{"compound": "CrMo3V4", "space_group": "P4/mmm, no. 123", "method": "r2SCAN meta-GGA", "bulk modulus [GPa]": 194}
{"compound": "AgS2Cl", "space_group": "C2/m, no. 12", "method": "HSE06 hybrid DFT", "calculated VBM–CBM gap [eV]": 0.9}
{"compound": "GaCuMn", "space_group": "P-62m, no. 189", "method": "r2SCAN meta-GGA", "average Bader charge of Mn [e]": 0.62, "average Bader charge of Cu [e]": -0.49, "average Bader charge of Ga [e]": -0.12}
{"compound": "Bi4Pd4Sr3", "space_group": "Immm, no. 71", "method": "r2SCAN+rVV10", "Fermi-level DOS projected onto Sr 4d orbitals (per eV per Sr atom)": 0.32, "Fermi-level DOS projected onto Pd 4d orbitals (per eV per Pd atom)": 0.31, "Fermi-level DOS projected onto Bi 6s orbitals (per eV per Bi atom)": 0.042, "Fermi-level DOS projected onto Bi 6p orbitals (per eV per Bi atom)": 0.58}
{"compound": "Sc3Co7B2", "space_group": "R-3m", "method": "r2SCAN meta-GGA", "net magnetization [μB per atom]": 0.0}
{"compound": "In2Ti5Mg", "space_group": "Amm2, no. 38", "method": "r2SCAN meta-GGA", "n(Ti 3d) per atom summed over filled states": 2.9, "occupied Ti 3d band centre relative to EF [eV]": -1.36, "n(In 5s) per atom summed over filled states": 1.3, "occupied In 5s band centre relative to EF [eV]": -6.18, "n(In 5p) per atom summed over filled states": 3.0, "occupied In 5p band centre relative to EF [eV]": -2.35}
{"compound": "Ni3Y2", "space_group": "Immm, no. 71", "method": "r2SCAN meta-GGA", "real part of the dielectric constant at a wavelength of 633 nm": -3.3, "ε2 at 633 nm": 23}
{"compound": "IrMgY2O6", "space_group": "P21/c, no. 14", "method": "r2SCAN meta-GGA", "electric field gradient Vzz at Y [×10²¹ V/m²]": -7.18, "EFG asymmetry parameter η at the Y site": 0.49, "electric field gradient Vzz at Mg [×10²¹ V/m²]": 0.72, "EFG asymmetry parameter η at the Mg site": 0.79, "abs(CQ) for Mg [MHz]": 3.47, "highest-frequency Mg NQR line [MHz]": 0.950}
{"compound": "Sn4AgCu3La2", "space_group": "P-4m2, no. 115", "method": "r2SCAN meta-GGA", "average Bader charge of La [e]": 1.52, "average Bader charge of Cu [e]": -0.42, "average Bader charge of Ag [e]": -0.54, "average Bader charge of Sn [e]": -0.31}
{"compound": "sodium silicide", "space_group": "C2/c, no. 15", "method": "r2SCAN shifted to the HSE06 gap", "static refractive index n(0)": 3.02, "ion-clamped dielectric constant": 9.11, "refractive index at 589 nm": 3.92, "Δn(λ → ∞)": 0.087, "Δn(589 nm)": 0.335, "photon energy hν at the 1 per micron onset of direct absorption [eV]": 1.83}
{"compound": "Y2Se2S", "space_group": "C2/m, no. 12", "method": "r2SCAN+rVV10 shifted to the HSE06 gap", "calculated energy difference ΔE (absorption onset minus band gap) [eV]": 0.55, "photon energy hν at the 10 per micron onset of direct absorption [eV]": 3.18, "α_dir(589 nm) [per μm]": 0.00, "ideal PCE at 0.5 μm absorber thickness (direct transitions only) [%]": 7.0}
{"compound": "Sc2PTe", "space_group": "P63/mmc", "method": "r2SCAN meta-GGA", "real part of the dielectric constant at a wavelength of 633 nm": 7.9, "ε2 at 633 nm": 14}